HSE06 gives Ni2AuCuSn4 (space group P-3m1) a V/N of 18.6 Å³ per atom.
rev-vdW-DF2 gives Cd2SeTe (space group P4/nmm) a V/N of 25.7 Å³ per atom.